Simulation summary

We ran GGA-PBE on Sm2MnN3 (Immm) and found that its volume is 13.7 Å³ per atom.
When K₆PBr₃ (R3̄) is calculated with r²SCAN, the formation energy is -1.26 eV per atom.
When Ta₂Ni₉Zn (P3̄m1) is calculated with r²SCAN, the formation energy is -0.28 eV per atom.
When Ti₂TaNb (Fm3̄m) is calculated with GGA-PBE, the shear modulus is 15 GPa and the Young's modulus is 42 GPa.
When Mn3Al8O18 (R-3) is calculated with r²SCAN (remark: the magnetic order is undecided), the net magnetic moment is 0.10 μB per atom.
We ran r²SCAN on ThCl4 (I41/a) and found that its density is 4.54 g/cm³, its energy above competing phases is -431 meV/atom and its cohesive energy is 4.75 eV/atom. When it is measured, the density is 4.64 g/cm³ (tetragonal). When ThCl4 (I41/amd) is measured, the cohesive energy is 4.75 eV per atom (heats of formation).
We ran r²SCAN+rVV10 on MgSO4 (R-3) and found that its computed band gap is 6.24 eV.
We ran r²SCAN on Ni₃Al₆Si (Fmm2) and found that its density is 4.33 g/cm³, its energy above competing phases is 30 meV/atom, its cohesive energy is 4.47 eV/atom and its states at Fermi level is 0.20 per eV per atom.
We ran HSE on W3Te2Se4 (Cmcm) and found that its computed band gap is 1.21 eV.
When NiCrO(PO4) (C2/c) is calculated with r²SCAN, the net magnetic moment is 0.12 μB per atom.
When NaC₄N₃ (P1̄) is calculated with r²SCAN, the electronic permittivity is 2.40, the lowest optical vibration at Γ is 50 cm⁻¹ and the highest vibration at Γ, with the longitudinal shift is 2304 cm⁻¹.
When Rb₃La₂Sb₃ (Pmmn) is calculated with r²SCAN+rVV10, the volume is 44.4 Å³ per atom.